First-principles data

When CaNi(CO3)2 in No. 148 is calculated with Boltzmann equation in r2SCAN+U, the relative contribution of phonon coherences to the lattice thermal conductivity at room temperature (BTE, r2SCAN+U) is 5.10 % and the average phonon linewidth-to-frequency ratio at room temperature from the Boltzmann transport equation with r2SCAN+U is 1.72 %.
We ran evGW0 from r2SCAN on Zn2SiO4-III in No. 62 and found that its minimum direct band gap (evGW0) is 6.20 eV. In the lab, Zn2SiO4 (willemite, R-3) shows a band gap of 5.4 eV.
We ran DFT (r2SCAN) on PaTaO5 (protactinium tantalum oxide) in No. 15 and found that its theoretical density is 8.23 g/cc, its formation energy with respect to competing phases is -9 meV per atom and its cohesive energy (E_coh) is 7.57 eV atom⁻¹.
We ran hybrid DFT (HSE06) on CuGaSeS in No. 24 and found that its κph(300 K) along a from HSE06 Boltzmann transport calculations is 6.32 W/(m·K), its κL along b at room temperature (BTE, HSE06) is 6.68 W/(m·K), its lattice part of the thermal conductivity parallel to c at room temperature (Boltzmann transport theory, HSE06 hybrid DFT) is 6.81 W/(m·K), its Λ at κ_cum/κL = 0.5 (HSE06 phonon BTE, 300 K) is 154.8 nm, its isotropic average of κl at room temperature in the absence of isotopic disorder (HSE06 Boltzmann transport calculation) is 6.65 W/(m·K) and its 4-phonon scattering normalised by total scattering for heat-transporting modes at room temperature (phonon Boltzmann equation, HSE06 hybrid DFT) is 12.0 %.
When Y3BeGe2 in Pnma is calculated with r2SCAN+rVV10, the heat of formation is -0.81 eV atom⁻¹.
We ran r2SCAN+rVV10 with the gap of HSE06, with independent particles on In3GaSb4 (indium gallium antimonide) in No. 215 and found that its k (film, λ = 365 nm) is 1.85 and its real part of the film's complex refractive index at 365 nm is 3.97.
When Sn4SbTe7 in P-3m1 is calculated with Meep, on r2SCAN+rVV10, the extinction ratio of the wire grid at 248 nm is 17.0 dB and the pass-axis transmittance of the wire grid at 248 nm is 44 %.
We ran r2SCAN+rVV10 on Tl4As2S5 in No. 8 and found that its heat of formation is -0.34 eV atom⁻¹.